First-principles data

Ca3AlSb3 in No. 62 was studied in DFT-r2SCAN, where its net moment equals 0.00 μB/atom.

GeAsTe4I3 in P3m1 was studied in r²SCAN+D4, where its net moment equals 0.00 μB/atom.

Within r²SCAN+rVV10, Tl2I3O3 in No. 8 is found to have a net moment of 0.00 μB/atom.

Within r²SCAN+rVV10, LiB2C2 in No. 164 is found to have a net moment of 0.00 μB/atom.